DFT results

perovskite-type YRh3B (Pm-3m), (111) surface, ending in half a plane of B over YRh3; r2SCAN; surface energy 2.22 J/m2
CuO₈V₃ (No. 2), (001) surface, terminated by half a layer of Cu, with O beneath; r2SCAN; surface energy 0.59 J/m2
MgN₂V (No. 13), (110) surface, N-terminated, with Mg beneath; r2SCAN; surface energy 1.80 J/m2
FeS₆Ta₃ (No. 182), (0001) surface, terminated by half a layer of Fe, with 3 S beneath; r2SCAN; surface energy 0.60 J/m2
Ge₃Ru₂ (No. 116), (001) surface, terminated by half a layer of Ru, with 2 Ge beneath; r2SCAN; surface energy 2.01 J/m2
Co₂Pt (No. 12), (100) surface, terminated by half a layer of Co, with CoPt beneath; r2SCAN; surface energy 2.26 J/m2
D019 Mg₃Sn, (101̄0) surface, MgSn-terminated, with 2 Mg beneath; r2SCAN; surface energy 0.57 J/m2
Br₆Na₃Y (No. 14), (101̄) surface, Br-terminated, with Br beneath; r2SCAN+rVV10; surface energy 0.28 J/m2
ThCr2Si2-type LaCo2P2 (I4/mmm), (101) surface, ending in P over Co; r2SCAN; surface energy 1.46 J/m2
F₆NbRb₂ (No. 164), (101̄0) surface, RbF-terminated, with 2 F beneath; r2SCAN; surface energy 0.23 J/m2
AgO₂₄P₆Ti₄ (No. 2), (001) surface, terminated by Ti (out of TiO₂), with 2 O (out of TiO₂) and O beneath; r2SCAN; surface energy 0.76 J/m2
pyrite-type GeN₂ (No. 205), (100) surface, N-terminated, with Ge beneath; r2SCAN; surface energy 1.89 J/m2
orthorhombic CoSe₂, (110) surface, Se-terminated, with Se and 2 Co beneath; r2SCAN; surface energy 0.71 J/m2
Ag₃Sn (No. 139), (101) surface, terminated by half a layer of Ag, with Ag and Sn beneath; r2SCAN; surface energy 0.79 J/m2
Ca₄N₄Zr (No. 2), (011̄) surface, Ca-terminated, with N and Ca beneath; r2SCAN; surface energy 1.05 J/m2
Ba₂In (No. 62), (001) surface, Ba-terminated, with In beneath; r2SCAN; surface energy 0.42 J/m2
tialite (Al₂O₅Ti), (011) surface, O-terminated, with TiO beneath; r2SCAN; surface energy 0.99 J/m2
mullite-type Al₄Bi₂O₉, (010) surface, terminated by Bi (out of BiAl), with 2 O, Al (out of BiAl), O, O, Al₂O, O, O, BiAl, 2 O, 2 O, BiAl and O beneath; r2SCAN; surface energy 0.86 J/m2
NaNb₃O₈ (No. 72), (011) surface, O-terminated, with O beneath; r2SCAN; surface energy 0.86 J/m2
Hg2GeO4 (Fddd), (111) surface, ending in Hg over O; r2SCAN; surface energy 0.71 J/m2
Ba2InIrO6 (C2/m), (001) surface, ending in half a plane of In over O; r2SCAN; surface energy 0.97 J/m2
B₂Ca₂O₅ (No. 19), (102) surface, terminated by O (out of CaBO₂), with Ca (out of CaO), BO, O (out of CaO), CaBO (out of CaBO₂) and CaO₂ beneath; r2SCAN; surface energy 0.70 J/m2
Ba₄O₁₀Ru₃ (No. 64), (001) surface, terminated by half a layer of O, with RuO₂ beneath; r2SCAN; surface energy 0.90 J/m2
I₂Sn (No. 12), (100) surface, terminated by half a layer of Sn, with I beneath; r2SCAN+rVV10; surface energy 0.19 J/m2